Simulation summary

| formula | space group | system | theory | result | measured |
|---|---|---|---|---|---|
| Pt3Cr2 | I4/mmm | keeping the V2Pt3 lattice | LDA | mean density of states in a window of roughly ±0.2 eV centred on EF 1.112 states/eV per atom; maximum site-projected spin moment 0.000 μB | - |
| Nb3Ta3As3Sb2P | C2 | ε_biax = -2.25% in the (001) plane, all other strains zero | r²SCAN | energy difference ΔE with respect to the unstrained lattice 25.60 meV per atom; half-trace of the in-plane stress tensor (compression negative) -10.47 GPa | - |
| Al3Co5 | Im-3m | - | HSE06 | E_form -0.45 eV/atom | - |
| gallium(III) arsenide (GaAs) | - | uniaxially strained by +1.5% along [001] | r²SCAN | calculated density 5.245 g/cc; nearest-neighbor distance averaged over all atoms 2.459 angstrom; d_min(As–first shell) 2.459 angstrom; d_max from As to its first coordination shell 2.459 angstrom; average transverse strain -0.432 % | unstrained GaAs (F-43m): density = 5.34 g/cm³ (single crystal) |
| Ag3Rh3Mo2 | Amm2 | - | GGA-PBEsol | mean density of states in a window of roughly ±0.2 eV centred on EF 0.898 states/eV per atom; arithmetic mean of the Voigt and Reuss shear moduli 71.92 GPa; polycrystalline Young's modulus (Hill) 192.4 GPa; Poisson's ratio νH in the Hill approximation 0.338; longitudinal wave speed cL in a polycrystal 5.070 km s⁻¹; isotropic aggregate VS 2.509 km s⁻¹ | - |
| soda ash (Na2CO3) | P63/mcm | - | HSE06+BSE | electron–hole binding energy of the lowest direct excitonic state 3.488 eV; BSE refractive index at 589 nm 1.610 | Na2CO3 (phase not stated): refractive index = 1.535 (at 589 nm, anisotropic crystal) |
| Mg2Sr2SiGe | P4mm | - | LDA | E_form -0.58 eV/atom | - |
| MnPbF6 | P-1 | on the lattice of MnSnF6 | HSE06 | highest zone-center phonon frequency of the computed cell 617.9 cm-1; maximum site-projected spin moment 2.664 μB | - |